DFT results

trigonal Ge<sub>2</sub>As<sub>2</sub>Te<sub>5</sub> (P-3m1) | HSE06@PBE (remark: doubtful: the k-points may have missed a band edge, or a crossing of bands) | calculated VBM–CBM gap: 0.52 eV